* an O vacancy with added H near the interface of amorphous Al2O3 on bixbyite In2O3(001), 7.3 Å into the bixbyite In2O3 from interface 1: HISS (remark: one site in one model; shallow levels aren't counted; the passivant doesn't stay bonded at the defect; its depth differs with its charge) stable charge with the Fermi level at the VBM of bixbyite In2O3 3 e, stable charge with the Fermi level at the CBM of bixbyite In2O3 1 e